Ca$_{4}$AgO$_{5}$ in #87 by PBEsol+D3 (remark: doubtful: it includes the strain energy of another functional's geometry) -> energy of formation -2.52 eV per atom
PtW2Te3Se3 in R3 by TM (remark: doubtful: it includes the strain energy of another functional's geometry) -> energy of formation -0.02 eV per atom
Ti$_{3}$VMoN$_{5}$ in #160 by TM (remark: doubtful: it includes the strain energy of another functional's geometry) -> energy of formation -1.37 eV per atom
C$_{2}$H$_{6}$Cl$_{5}$SeTa in #36 by MS1 (remark: doubtful: it includes the strain energy of another functional's geometry) -> energy of formation -0.68 eV per atom
ordered Zr$_{0.5}$Ti$_{0.5}$AsSe in #12 by DFT-PBEsol -> energy of formation -1.05 eV per atom
double perovskite Cs2CuBiCl6 in Fm-3m by WC -> energy of formation -1.60 eV per atom
La$_{2}$PtNi in #26 by DFT-PBEsol -> energy of formation -0.70 eV per atom
Cs$_{4}$BeAsP in #160 by DFT-r2SCAN -> energy of formation -0.54 eV per atom
Ge$_{2}$Sn$_{9}$C$_{5}$ in #160 by DFT-r2SCAN -> energy of formation 0.83 eV per atom
Zr$_{3}$NbSb$_{2}$As$_{2}$ in #187 by SevenNet-0 (machine-learned potential) -> energy of formation -0.79 eV per atom
AgCu$_{2}$I$_{4}$ in #111 by MACE-MPA-0 (machine-learned potential) -> energy of formation -0.34 eV per atom
UAs in P63/mmc by DFT (LDA) -> energy of formation 0.10 eV per atom [experiment: UAs (Fm-3m): formation enthalpy = -1.2142 eV/atom (298 K)]
ordered Ga$_{1.5}$In$_{0.5}$NAs in #6 by DFT-PBEsol -> energy of formation -0.16 eV per atom
NiZr$_{4}$N$_{5}$ in #87 by PET-OMat-S (machine-learned potential) -> energy of formation -1.38 eV per atom
Ir$_{2}$CuAl in #123 by DFT-r2SCAN -> energy of formation -0.43 eV per atom
TaGe in #216 by mBEEF -> energy of formation 1.16 eV per atom
YHfZr$_{6}$Cu$_{4}$ in #107 by r²SCAN+SOC -> energy of formation -0.10 eV per atom
ScHfZr$_{2}$N$_{4}$ in #10 by DFT-PBEsol -> energy of formation -1.99 eV per atom
ordered Zr$_{0.75}$Ti$_{0.25}$S$_{2}$ in #215 by MACE-MPA-0 (machine-learned potential) -> energy of formation -1.24 eV per atom
FeCuGe in #63 by GAM (remark: doubtful: it includes the strain energy of another functional's geometry) -> energy of formation 0.00 eV per atom
SrCuSb in #129 by DFT-PBEsol -> energy of formation -0.64 eV per atom
ordered Mg$_{0.4}$Hg$_{0.4}$Zn$_{0.2}$Se in #44 by DFT-r2SCAN -> energy of formation -0.83 eV per atom
C$_{28}$H$_{10}$F$_{8}$S$_{4}$ in #14 by r²SCAN+D3(BJ)+SOC -> energy of formation -0.30 eV per atom
ordered Mg$_{0.25}$Hg$_{0.5}$Zn$_{0.25}$O in #25 by r²SCAN+D3(BJ) -> energy of formation -1.13 eV per atom
ordered Ga$_{0.5}$Al$_{0.5}$As in #8 by DFT-r2SCAN -> energy of formation -0.53 eV per atom
Ba$_{4}$RuAu in #12 by DFT-PBEsol -> energy of formation -0.05 eV per atom
La$_{2}$Pd$_{2}$Ag in #65 by DFT-PBEsol -> energy of formation -0.63 eV per atom
Ga$_{3}$NP$_{2}$ in #156 by DFT-HSE06 (remark: doubtful: it includes the strain energy of another functional's geometry) -> energy of formation -0.29 eV per atom
TlGa3Al3Sb7 in R3m by vdW-DF2 (remark: doubtful: it includes the strain energy of another functional's geometry) -> energy of formation -0.13 eV per atom
MnCo$_{2}$Al$_{4}$ in #166 by DFT (LDA) (remark: doubtful: it includes the strain energy of another functional's geometry) -> energy of formation -0.44 eV per atom
CaZn$_{2}$As$_{2}$ in #129 by r²SCAN+rVV10 (remark: doubtful: it includes the strain energy of another functional's geometry) -> energy of formation -0.49 eV per atom
ordered PbZnS$_{0.5}$Te$_{1.5}$ in #160 by DFT-r2SCAN -> energy of formation -0.41 eV per atom